Calculated properties

[r²SCAN] orthorhombic barium lutetium oxide Ba2Lu2O5 (Ima2), biaxially strained by +1.5% in the (100) plane: longest Ba bond length in the first coordination shell = 2.974 Å, εzz (z normal to the (100) plane) = -1.302 %
[r²SCAN] monoclinic C4H7I2NSe2 (Cc): lowest q = 0 optical phonon frequency ν_opt (minus sign if imaginary) = 26.64 cm⁻¹, average high-frequency dielectric constant = 3.904, long-wavelength index of refraction (isotropic average) = 1.976